Computed values

α-cristobalite SiO2 (101) with silanol number αOH = 4.9 nm⁻² (single silanols), C atom (in C9H24HfN3; bonded to 3 H and C; one of 3 alike) of the adsorbed product of the step O-H* + Hf(NEtMe)4 → O-Hf(NEtMe)3* + HNEtMe, θ = 0.61 nm⁻² by HSE06 ΔSCF on r²SCAN+rVV10 geometries (remark: not checked against measurements; the product may have lower forms) -> core-level C 1s binding-energy shift (relative to C bonded to 3 H and C in gaseous Hf(NEtMe)4) -0.20 eV